Computed values

AlAs, O_{i} defect, neutral charge state
functional: DFT (PBEsol)
remark: from a small supercell, whose images affect the defect strongly
distance from O to Al (the nearest Al): 1.71 Å
distance from O to As (the nearest As): 1.79 Å
distance from O to As (the 2nd nearest As): 2.96 Å
distance from O to Al (the 2nd nearest Al): 2.96 Å
distance from O to Al (the 3rd nearest Al): 3.11 Å

zinc blende AlP in F-43m, O_{P} defect, charge state -1, O relaxed off-center
functional: DFT (PBEsol)
distance from O to Al (the 2 nearest Al among the neighbors of O and of its starting site): 1.84 Å
stretching force constant between O and Al (the 2 nearest Al among the neighbors of O and of its starting site): 7.8 eV/Å²
distance from O to Al (the 3rd nearest Al among the neighbors of O and of its starting site): 1.98 Å
stretching force constant between O and Al (the 3rd nearest Al among the neighbors of O and of its starting site): 1.8 eV/Å²
distance from O to Al (the 4th nearest Al among the neighbors of O and of its starting site): 3.01 Å
stretching force constant between O and Al (the 4th nearest Al among the neighbors of O and of its starting site): 0.6 eV/Å²

wurtzite AlN in P63mc, O on N's site, charge -1, O relaxed off the site
functional: DFT (PBEsol)
distance from O to Al (the nearest Al among the neighbors of O and of its starting site): 1.76 Å
stretching force constant between O and Al (the nearest Al among the neighbors of O and of its starting site): 14.5 eV/Å²
distance from O to Al (the 2nd to 3rd nearest Al among the neighbors of O and of its starting site): 1.84 Å
stretching force constant between O and Al (the 2nd to 3rd nearest Al among the neighbors of O and of its starting site): 8.6 eV/Å²
distance from O to Al (the 4th nearest Al among the neighbors of O and of its starting site): 2.79 Å
stretching force constant between O and Al (the 4th nearest Al among the neighbors of O and of its starting site): 0.5 eV/Å²